Simulation summary

V9Cr3B8 [P2/m]
functional: r2SCAN meta-GGA
saturation magnetic polarisation Js: 0.022 T
spin polarization at the Fermi level: 1 %